PBEsol run on ScGeBiTe4, 2D form, +0.75% equibiaxial in-plane strain (remark: doubtful) finished: electron affinity = 4.86 eV